Calculated properties

PET-OMat-S (machine-learned potential) gives the lutetium trifluoride(11-20) surface (No. 164) (7.7 Å thick layer) a surface energy of 0.43 J/m2.
Experimentally, Al2O3 (phase not stated) has a mean surface energy of 0.905 J/m² (polycrystal). PBE+D3(BJ) gives the aluminum oxide(11-20) surface (No. 148) (7.3 Å thick layer) (remark: doubtful: it includes the strain energy of another functional's geometry) a surface energy of 2.06 J/m2.
Measurements on NaCl (Fm-3m) find a surface energy of 0.3 J/m² (experimental). PBE+D3 gives the rock salt NaCl(110) surface (No. 225) (11.9 Å thick layer) a surface energy of 0.49 J/m2.
PET-OMat-S (machine-learned potential) gives the ordered Mg<sub>0.5</sub>Cd<sub>0.5</sub>S(11-20) surface (No. 156) (6.1 Å thick layer) a surface energy of 0.44 J/m2.
PBEsol gives the WTa(010) surface (No. 65) (9.3 Å thick layer) (remark: doubtful: it includes the strain energy of another functional's geometry) a surface energy of 2.98 J/m2.
PBEsol predicts that the epsilon-InAu<sub>3</sub>(100) surface (7.1 Å thick layer) has a surface energy of 0.85 J/m2.
PET-OMat-S (machine-learned potential) predicts that the (100) surface of ZrSiO4 (I-4m2) (3.7 Å film) has a surface energy of 0.57 J/m2.
PET-MAD-S 1.6 (machine-learned potential) gives the Al<sub>2</sub>RhIr(110) surface (No. 123) (6.3 Å thick layer) a surface energy of 2.20 J/m2.
PBE gives the (100) surface of Cs2ZrPAs (Immm) (10.4 Å film) a surface energy of 0.20 J/m2.
MACE-MPA-0 (machine-learned potential) predicts that the ordered Ga<sub>0.75</sub>Al<sub>0.25</sub>N(010) surface (No. 8) (6.3 Å thick layer) has a surface energy of 1.67 J/m2.
MACE-MPA-0 (machine-learned potential) gives the beta-gallium(III) oxide(100) surface (No. 12) (11.8 Å thick layer) a surface energy of 0.44 J/m2.
PET-MAD-S 1.6+D3(BJ) (machine-learned potential) gives the zinc blende beryllium sulphide(110) surface (No. 216) (15.5 Å thick layer) a surface energy of 0.89 J/m2.
PBE predicts that the Al<sub>6</sub>MoTi(010) surface (No. 12) (9.5 Å thick layer) has a surface energy of 1.80 J/m2.
SevenNet-l3i5 (machine-learned potential) gives the Ni<sub>3</sub>Cr(11-20) surface (No. 187) (3.7 Å thick layer) a surface energy of 2.44 J/m2.
SevenNet-0 (machine-learned potential) predicts that the CrSr<sub>3</sub>N<sub>3</sub>(0001) surface (No. 176) (10.5 Å thick layer) has a surface energy of 0.33 J/m2.
LDA gives the CaSiGe(11-20) surface (No. 160) (11.7 Å thick layer) (remark: doubtful: it includes the strain energy of another functional's geometry) a surface energy of 1.03 J/m2.
MACE-MPA-0 (machine-learned potential) predicts that the PdCo(001) surface (No. 12) (4.4 Å thick layer) has a surface energy of 1.67 J/m2.
CHGNet 0.3.0 (machine-learned potential) gives the (001) surface of TiAl4 (Immm) (14.0 Å film) a surface energy of 0.70 J/m2.
PET-OMAD-S (machine-learned potential) gives the AlGa<sub>2</sub>PAs<sub>2</sub>(11-20) surface (No. 156) (4.0 Å thick layer) a surface energy of 0.64 J/m2.
PET-OMAD-S (machine-learned potential) gives the ordered Mg<sub>0.5</sub>Zn<sub>0.5</sub>S(11-20) surface (No. 160) (3.9 Å thick layer) a surface energy of 0.46 J/m2.
PBE gives the (11-20) surface of KYS2 (R-3m) (8.1 Å film) a surface energy of 0.62 J/m2.
PET-OMAD-S (machine-learned potential) gives the (110) surface of rock-salt ZnO (Fm-3m) (15.1 Å film) a surface energy of 1.56 J/m2.
PBE predicts that the ordered CdS<sub>0.5</sub>Se<sub>0.5</sub>(11-20) surface (No. 156) (6.4 Å thick layer) has a surface energy of 0.28 J/m2.
MACE-MPA-0 (machine-learned potential) predicts that the MoWN(110) surface (No. 109) (7.5 Å thick layer) has a surface energy of 2.29 J/m2.
LDA predicts that the (110) surface of B11 TiAg (P4/nmm) (6.1 Å film) has a surface energy of 1.98 J/m2.
PBE predicts that the (101) surface of Bi2O2Te (I4/mmm) (11.3 Å film) (remark: doubtful: it includes the strain energy of another functional's geometry) has a surface energy of 0.39 J/m2.
PBE predicts that the rutile-type tungsten dioxide(110) surface (10.5 Å thick layer) has a surface energy of 1.68 J/m2.
PBEsol predicts that the ordered In<sub>0.2</sub>Ga<sub>0.4</sub>Al<sub>0.4</sub>Sb(11-20) surface (No. 160) (8.8 Å thick layer) has a surface energy of 0.52 J/m2.
PBEsol gives the (11-20) surface of Ti2VCN2 (P3m1) (7.4 Å film) a surface energy of 3.09 J/m2.
PBEsol predicts that the (100) surface of tetragonal BaNi2As2 (I4/mmm) (4.1 Å film) has a surface energy of 0.79 J/m2.
CHGNet 0.3.0 (machine-learned potential) predicts that the diiron silicide(10-10) surface (No. 164) (10.2 Å thick layer) has a surface energy of 1.30 J/m2.
PBEsol predicts that the (010) surface of GaAlN2 (Pmc21) (5.4 Å film) has a surface energy of 1.70 J/m2.